Computed values

PBEsol ΔSCF on r²SCAN+rVV10 geometries run on hydroxylated monoclinic ZrO2(-111), with 4.5 bridging OH per nm², Zr atom (in C7H12NZr; bonded to H, N and 5 C, and to 2 O of the surface) of the adsorbed product of the step O-Zr(C5H5)(NMe2)2* → O-ZrH(C5H5)(NMe2)* + MeN=CH2 (earlier: ZrCp(NMe2)3 binds at O-H and loses NMe2 as HNMe2), coverage 0.75 per nm² (remark: its lab check passed, but had no case like this; the product may have lower forms; less sure for a transition metal in a compound) finished: EB(Zr 3d5/2) − EB(substrate Zr 3d5/2) = -0.61 eV